Computed values

Compound	Space group	measured	Method	Result
Sc2MgGa2	P4/mbm	-	PBE	mass per unit volume 4.18 g/cm3; energy relative to competing phases -17 meV atom⁻¹; cohesive energy 3.51 eV/atom; N(E$_{F}$) 0.76 per eV per atom
TlInCl$_{2}$	P$\bar{1}$	-	r2SCAN+rVV10	mass per unit volume 5.71 g/cm3; energy relative to competing phases 19 meV atom⁻¹; cohesive energy 3.02 eV/atom
SrMoO$_{4}$	P$\bar{4}$	SrMoO4 (tetragonal, I41/a): density 4.701 g/cm³ (298 K)	r2SCAN	mass per unit volume 4.56 g/cm3; energy relative to competing phases 33 meV atom⁻¹; cohesive energy 5.87 eV/atom
VOF$_{2}$	Cc	VOF2 (phase not stated): density 3.396 g/cm³ (293 K, pycnometry)	r2SCAN+U	mass per unit volume 3.46 g/cm3; energy relative to competing phases 15 meV atom⁻¹
PbTa$_{2}$O$_{6}$	C2/c	-	PBE	mass per unit volume 9.00 g/cm3; energy relative to competing phases 16 meV atom⁻¹; cohesive energy 6.73 eV/atom
Ca$_{3}$Al$_{6}$(BO$_{3}$)$_{8}$	R32	-	r2SCAN	mass per unit volume 2.83 g/cm3; cohesive energy 6.52 eV/atom
NaCrH$_{4}$	C2/c	-	r2SCAN	mass per unit volume 2.28 g/cm3; cohesive energy 2.42 eV/atom
Gd$_{2}$NBr$_{2}$	R$\bar{3}$m	-	r2SCAN+rVV10	mass per unit volume 7.09 g/cm3; cohesive energy 5.17 eV/atom; N(E$_{F}$) 0.22 per eV per atom
YOF	I$\bar{4}$m2	YOF (phase not stated): density 5.18 g/cm³	r2SCAN	mass per unit volume 3.90 g/cm3; energy relative to competing phases 288 meV atom⁻¹; cohesive energy 6.53 eV/atom
La$_{5}$Sb$_{2}$As$_{2}$Te	P6$_{3}$/mmc	-	r2SCAN	mass per unit volume 6.12 g/cm3; cohesive energy 5.00 eV/atom; N(E$_{F}$) 0.32 per eV per atom
Mn$_{2}$ZnAl$_{2}$P$_{4}$	P3m1	-	r2SCAN+rVV10	mass per unit volume 3.42 g/cm3; cohesive energy 3.88 eV/atom
NaAl(SO4)2	C2/m	density 2.85 g/cm³ (monoclinic)	r2SCAN	mass per unit volume 2.88 g/cm3; energy relative to competing phases -5 meV atom⁻¹; cohesive energy 4.79 eV/atom
quadruple perovskite Cu$_{3}$CdFe$_{4}$O$_{12}$	-	-	r2SCAN	mass per unit volume 6.30 g/cm3; energy relative to competing phases 18 meV atom⁻¹; cohesive energy 4.49 eV/atom; N(E$_{F}$) 0.14 per eV per atom
Ti$_{2}$NbCu	P4/mmm	-	PBE	mass per unit volume 6.52 g/cm3; cohesive energy 5.30 eV/atom; N(E$_{F}$) 1.26 per eV per atom
NbRh	Pmma	-	PBE	mass per unit volume 10.19 g/cm3; energy relative to competing phases 21 meV atom⁻¹; cohesive energy 6.76 eV/atom; N(E$_{F}$) 1.01 per eV per atom
Ra$_{4}$PbTe$_{5}$	I4/mmm	-	r2SCAN+rVV10	mass per unit volume 6.51 g/cm3; energy relative to competing phases 45 meV atom⁻¹; cohesive energy 3.88 eV/atom
ThAuIn	P-62m	-	r2SCAN	mass per unit volume 12.23 g/cm3; energy relative to competing phases 48 meV atom⁻¹; cohesive energy 4.60 eV/atom; N(E$_{F}$) 0.42 per eV per atom
Li2Ca2(CO3)3	Cm	-	PBE	mass per unit volume 2.39 g/cm3; energy relative to competing phases 35 meV atom⁻¹; cohesive energy 5.77 eV/atom
K2MgHgCl6	Fm-3m	-	r2SCAN+rVV10	mass per unit volume 3.25 g/cm3; energy relative to competing phases 67 meV atom⁻¹; cohesive energy 3.03 eV/atom
LiLuO2	R-3m	-	PBE	mass per unit volume 6.13 g/cm3; energy relative to competing phases 102 meV atom⁻¹; cohesive energy 5.82 eV/atom
CoMn$_{2}$O$_{4}$	I4$_{1}$/a	-	r2SCAN+U	mass per unit volume 5.12 g/cm3; energy relative to competing phases 12 meV atom⁻¹
AgCa$_{2}$YSe$_{4}$	Cmmm	-	r2SCAN+rVV10	mass per unit volume 4.95 g/cm3; energy relative to competing phases 22 meV atom⁻¹; cohesive energy 4.71 eV/atom
beta-CrPO$_{4}$	-	-	r2SCAN	mass per unit volume 3.95 g/cm3; cohesive energy 5.46 eV/atom
Y2ZnGe	Pmc21	-	r2SCAN	mass per unit volume 5.64 g/cm3; cohesive energy 4.14 eV/atom; N(E$_{F}$) 0.491 per eV per atom